First-principles data

| crystal | symmetry | system | functional | result |
|---|---|---|---|---|
| Pt₂Au₃ | No. 166 | (0001) biaxial strain, ε = -1% | optB86b-vdW | density of states within about 0.2 eV of the Fermi level 0.450 states/eV per atom |
| Hf₂CN | No. 141 | - | DFT-HSE06 | density of states within about 0.2 eV of the Fermi level 0.169 states/eV per atom |
| Ti₂Cu₂Si₂AsP | No. 99 | - | DFT-PBEsol | density of states within about 0.2 eV of the Fermi level 0.290 states/eV per atom; shear modulus (Hill average) 87.14 GPa; Young's modulus (Hill average) 217.5 GPa; elastic constant C11 270.2 GPa; elastic constant C12 109.2 GPa; elastic constant C13 92.28 GPa |
| PdAl2 | Fm-3m | +1.2% biaxial strain in the (001) plane | DFT-HSE06 | density of states within about 0.2 eV of the Fermi level 0.331 states/eV per atom; mean Fermi velocity 12.34 10⁵ m/s; energy relative to the unstrained cell 2.181 meV/atom; mean in-plane stress, positive in tension 1.758 GPa |
| NiGaO₃ | No. 194 | (112̄0) biaxial strain, ε = +0.5% | DFT (LDA) | density of states within about 0.2 eV of the Fermi level 0.263 states/eV per atom; spin polarisation near the Fermi level 98.04 %; largest spin moment on one atom 0.728 μB |
| L12 Pt3Sn | Pm-3m | - | DFT-PBEsol | density of states within about 0.2 eV of the Fermi level 0.306 states/eV per atom; mean Fermi velocity 3.082 10⁵ m/s |
| LaZnSi | No. 109 | - | r2SCAN+D3(BJ)-ATM+SOC | density of states within about 0.2 eV of the Fermi level 0.661 states/eV per atom |
| Lu2RuNi3 | R-3m | -3.6% biaxial strain in the (10-10) plane, other dimensions held | DFT-r2SCAN | density of states within about 0.2 eV of the Fermi level 0.801 states/eV per atom; energy relative to the unstrained cell 46.69 meV/atom; mean in-plane stress, positive in tension -15.35 GPa |
| ZrTiZn | I4mm | - | DFT-HSE06 | density of states within about 0.2 eV of the Fermi level 0.662 states/eV per atom; mean Fermi velocity 3.883 10⁵ m/s; shear modulus (Hill average) 61.59 GPa; Young's modulus (Hill average) 155.9 GPa; elastic constant C11 179.4 GPa; elastic constant C12 59.36 GPa |
| ReMoS3Te | P3m1 | - | optPBE-vdW | density of states within about 0.2 eV of the Fermi level 0.407 states/eV per atom; shear modulus (Hill average) 26.76 GPa; Young's modulus (Hill average) 66.81 GPa; elastic constant C11 162.8 GPa; elastic constant C12 32.71 GPa; elastic constant C13 14.02 GPa |
| ZrNb₃C₂N₂ | No. 156 | - | DFT-r2SCAN | density of states within about 0.2 eV of the Fermi level 0.585 states/eV per atom |
| K2SrIn | P4/mmm | - | PBEsol+D3(BJ)+SOC | density of states within about 0.2 eV of the Fermi level 1.150 states/eV per atom |
| Zr₃Ti₃C₄ | No. 5 | keeping the Zr₃Mo₃C₄ lattice | DFT-HSE06 | density of states within about 0.2 eV of the Fermi level 0.416 states/eV per atom |
| Mo₂S₂SeTe | No. 156 | - | DFT (LDA) | density of states within about 0.2 eV of the Fermi level 0.347 states/eV per atom |
| Zr₆GaSi | No. 200 | - | DFT (LDA) | density of states within about 0.2 eV of the Fermi level 1.242 states/eV per atom |
| Mg₅PdIn | No. 123 | - | r2SCAN+SOC | density of states within about 0.2 eV of the Fermi level 0.319 states/eV per atom |
| Hf₂CuGe | No. 123 | - | r2SCAN+SOC | density of states within about 0.2 eV of the Fermi level 0.691 states/eV per atom |
| Pt₂CuAl | No. 225 | - | DFT-HSE06 | density of states within about 0.2 eV of the Fermi level 0.382 states/eV per atom; mean Fermi velocity 7.441 10⁵ m/s; energy relative to the I4/mmm structure 57.36 meV/atom |
| YNiGa₂ | No. 166 | keeping the YNiSi₂ lattice | DFT-PBEsol | density of states within about 0.2 eV of the Fermi level 0.446 states/eV per atom; mean Fermi velocity 5.154 10⁵ m/s; Drude plasma energy (mean over directions) 4.765 eV; Drude plasma energy (in the basal plane) 5.447 eV; Drude plasma energy (along c) 2.963 eV; resistivity times mean free path, ρλ (mean over directions) 13.20 10⁻¹⁶ Ω m² |
| WInAl2 | I4/mmm | - | WC | density of states within about 0.2 eV of the Fermi level 0.751 states/eV per atom; mean Fermi velocity 2.644 10⁵ m/s |
| FeGa₂Si | No. 194 | (0001) biaxial strain, ε = -1.2% | DFT-PBEsol | density of states within about 0.2 eV of the Fermi level 0.404 states/eV per atom; energy relative to the unstrained cell 4.253 meV/atom; mean in-plane stress, positive in tension -4.349 GPa |
| Cr₄Ru | No. 87 | - | DFT-r2SCAN | density of states within about 0.2 eV of the Fermi level 1.074 states/eV per atom |
| Ni₃B | No. 167 | keeping the Ni₃C lattice | rMS-RPBEl | density of states within about 0.2 eV of the Fermi level 0.476 states/eV per atom |
| ZnSnAs₂ | No. 160 | - | vdW-DF-C09 | density of states within about 0.2 eV of the Fermi level 0.061 states/eV per atom; energy relative to the I-42d structure 31.26 meV/atom |